First-principles data

Formula & Symmetry & Case & Functional & Remark & Result \\
\hline
barium ferroniobate & P4/mmm & - & r²SCAN & not the ground state & a 4.033 Å; cell parameter along the c axis 8.268 Å \\
Hf2Sn2S3Te3Se2 & Pm & - & r²SCAN+rVV10 & - & electronic density of states near the Fermi level (within about 0.4 eV) 0.179 states/eV per atom \\
Ga2NAs & P3m1 & (11-20) surface, 7.2 Å film & PBEsol & - & CBM depth below vacuum 4.2 eV \\
FeCoNi & P3m1 & (11$\bar{2}$0) facet, 6.0 Å thick film & EAM (force field) & - & surface formation energy 1.7 J/m² \\